GeHfO2S in P4/mmm | GGA-PBE (remark: doubtful) | hole mass (harmonic mean over directions) 1.817 m_e
alpha-PbO in P4/nmm | r²SCAN+rVV10 | hole mass (harmonic mean over directions) 2.215 m_e
rhombohedral BiTaC₂ in No. 160 | PBE+D3(BJ) | hole mass (harmonic mean over directions) 0.683 m_e
cubic Mg₂ZrSnO₆ in No. 225 | GGA-PBEsol (remark: doubtful) | hole mass (harmonic mean over directions) 1.499 m_e
tetragonal SnSi₇ in No. 121 | LDA | hole mass (harmonic mean over directions) 0.197 m_e | shear modulus (Hill average) 55.01 GPa | Young's modulus (Hill average) 135.8 GPa | elastic constant C11 140.4 GPa | elastic constant C12 57.32 GPa
GaBN2 in R3m | mBJ | hole mass (harmonic mean over directions) 0.665 m_e
RbAu3Se2 in P-3m1, +2.4% biaxial strain in the (0001) plane | LDA+SOC | hole mass (harmonic mean over directions) 0.418 m_e
gallium telluride, two-dimensional (2D) nanosheet, uniaxial strain εyy = +1%, y in-plane and ⊥ shortest lattice vector | GGA-PBEsol | hole mass (harmonic mean over directions) 0.322 m_e | energy relative to the unstrained cell 0.339 meV/atom | uniaxial stress, positive in tension 0.358 N/m
rhombohedral lead metaantimonate in No. 166, pressure: 1.5 GPa | GGA-PBE (remark: doubtful) | hole mass (harmonic mean over directions) 8.677 m_e
monoclinic MoSeTe in No. 6 | r²SCAN | hole mass (harmonic mean over directions) 1.515 m_e
monoclinic SnSiO₄ in No. 7, -2% (001) biaxial strain | LDA (remark: doubtful) | hole mass (harmonic mean over directions) 2.477 m_e
rhombohedral barium titanate | GLLB-SC (remark: doubtful) | hole mass (harmonic mean over directions) 1.432 m_e
rhombohedral Sr₂Cl₂BrI in No. 160, +3.6% equibiaxial strain in (0001), other strain components zero | GGA-PBEsol | hole mass (harmonic mean over directions) 1.758 m_e | energy relative to the unstrained cell 15.07 meV/atom | mean in-plane stress, positive in tension 1.842 GPa
orthorhombic Ge₂CO₆ in No. 21 | GGA-PBE (remark: doubtful) | hole mass (harmonic mean over directions) 3.325 m_e
CdCl2 in R-3m, +2% biaxial strain in the (0001) plane | PBE+D3(BJ) (remark: doubtful) | hole mass (harmonic mean over directions) 1.391 m_e
monoclinic GeSi₃O₈ in No. 12 | r²SCAN | hole mass (harmonic mean over directions) 1.265 m_e
tetragonal InAlN₂ in No. 115 | LDA | hole mass (harmonic mean over directions) 0.353 m_e
Cd5HgS6 in P3m1, +3.38% shear strain between [0001] and [11-20] | GLLB-SC | hole mass (harmonic mean over directions) 0.416 m_e
tetragonal BiTaSe₄ in No. 141 | GGA-PBE (remark: doubtful) | hole mass (harmonic mean over directions) 3.500 m_e
cubic Sr₂CaMoO₆ in No. 225, pressure: 2 GPa | GGA-PBEsol (remark: doubtful) | hole mass (harmonic mean over directions) 1.524 m_e
La2ScAlSe6 in P4/mmm | GGA-PBEsol | hole mass (harmonic mean over directions) 0.383 m_e
monoclinic YScTa₂O₈ in No. 3, -0.8% (001) biaxial strain | GGA-PBEsol (remark: doubtful) | hole mass (harmonic mean over directions) 2.333 m_e
monoclinic MgZn₆O₇ in No. 12, +2.4% strain along the [010] axis, no transverse cell relaxation | GGA-PBEsol (remark: doubtful) | hole mass (harmonic mean over directions) 1.039 m_e
lonsdaleite (C) in P63/mmc, +0.8% biaxial strain in the (0001) plane | RPBE | hole mass (harmonic mean over directions) 0.456 m_e | energy relative to the unstrained cell 2.795 meV/atom | mean in-plane stress, positive in tension 9.569 GPa [lab value: unstrained C (diamond, Fd-3m): hole mass 1.1 m_e (300 K)]